Simulation summary

HISS run on a Si dangling bond (backed by three Si) near the interface of HfSiO4 on Si(001), 0.5 Å into the Si from interface 2, the lower (001) face of Si against HfSiO4, total charge 0, reaction: Si• + H2O → Si-OH + H (remark: one path at one site in one model; the released atom ends up bonded, not free; an end point may not be fully relaxed; more than one step, with one saddle converged; the path dips below its start; not checked against measurements) finished: E_a (forward) = 1.02 eV